DFT results

| formula | case | method | remark | result |
|---|---|---|---|---|
| amorphous In-Ga-O with In:Ga = 2:1 | hydroxyl's O at an O vacancy holding two H (charge +2) | HSE06 ΔSCF on r2SCAN geometries | a learned potential made the glass; some sites include a lasting rearrangement of the glass | 1σ spread of the O 1s core-level binding-energy shift over 8 sites 0.40 eV |
| amorphous In-Ga-Zn oxide (In:Ga:Zn = 1:4:1) | O atom (of those within 4 Å) whose 1s level changes most at an O vacancy (charge +2) | r2SCAN ΔSCF | not checked against measurements; a learned potential made the glass; most sites include a lasting rearrangement of the glass | 1σ spread of the O 1s core-level binding-energy shift over 34 sites 0.50 eV |
| amorphous oxide with a metal composition of In:Ga:Zn = 1:2:1 | hydroxyl's O at interstitial H (charge -1; with two electrons trapped on metals) | HSE06 ΔSCF on r2SCAN geometries | a learned potential made the glass; some sites may ionize in a larger cell; most sites include a lasting rearrangement of the glass; most sites are probably less stable than at charge +1 | 1σ spread of the O 1s core-level binding-energy shift over 33 sites 0.61 eV |
| In2O3 (amorphous) | O atom (of those within 4 Å) whose 1s level changes most at an O vacancy (charge +2) | HSE06 ΔSCF on r2SCAN geometries | not checked against measurements; a learned potential made the glass; some sites aren't minima in HSE06; some sites include a lasting rearrangement of the glass | 1σ spread of the O 1s core-level binding-energy shift over 29 sites 0.40 eV |